* HfSn₂S₂Se₄, two-dimensional crystal: vdW-DF3-opt1 electron affinity 5.77 eV
* CuGeSiP₃, (010)-cut slab, about 8 Å thick (on the ordered crystal's own axes), with As for the outermost P: vdW-DF3-opt1 electron affinity 5.13 eV
* monoclinic Pt₃SeS₅ (Cm), two-dimensional crystal, 1 layer: rev-vdW-DF2 (remark: doubtful) electron affinity 4.41 eV
* Ba2SrS3 (P-3m1), (10-10) surface, 7.6 Å film: hybrid DFT (HSE06) electron affinity 2.28 eV
* (101̄0)-oriented NiAs-type barium monoxide surface (P6₃/mmc), 13.0 Å film: mBEEF electron affinity 0.85 eV; vs experiment: BaO (Fm-3m): electron affinity = 1 eV
* In4AlSb5 (I-4m2), (100) surface, 9.1 Å film: BEEF-vdW electron affinity 4.06 eV
* (010)-oriented monoclinic PtPdTe₂Se₂ surface (Pc), 6.5 Å film: HISS+SOC electron affinity 4.72 eV
* (100)-oriented orthorhombic BeHgZn₃Te₅ surface (Imm2), 8.5 Å film: N12 electron affinity 3.45 eV